Computed values

PBEsol+D3 gives RbKC2 (Cc) (remark: doubtful: it includes the strain energy of another functional's geometry) an energy relative to the Pmmn order of 28.30 meV/atom.
SevenNet-l3i5 (machine-learned potential) gives NiSi (C2) (remark: doubtful) an energy relative to the Pmmn order of 138.7 meV/atom.
RPA@r²SCAN predicts that Pt2GeSn (Amm2) has an energy relative to the Pmmn order of 43.34 meV/atom.